Calculated properties

Compound, Space group, System, Theory, Calculated band gap Eg [eV], measured
cadmium tin oxide Cd2Sn3O8, C2/m, in the unit cell of Zn2Sn3O8, HSE06@PBE, 3.09, -
diamond (C), -, "(111) biaxial strain, ε∥ = +1%, ε⊥ = 0", HSE06@PBE, 5.20, "unstrained C (diamond, Fd-3m): band gap = 5.33 eV (indirect)"
Si2GeO6, C2, under uniaxial strain of +0.5% in the [010] direction, HSE06@PBE, 6.58, -
strontium titanium niobium oxide Sr2TiNbO6, P4/mmm, strained +4.5% in shear between [110] and [001], GGA-PBEsol, 0.00, -